| Formula | Symmetry | Case | Theory | Mean separation of the defect's chlorine atom from 2 neighbouring tungsten atoms [angstrom] |
|---|---|---|---|---|
| 2H-WSe2 | P63/mmc | Cl on Se's site next to Mo on W's site, 2H polytype, at the measured lattice, charge +1, Cs symmetry | GGA-PBEsol | 2.443 |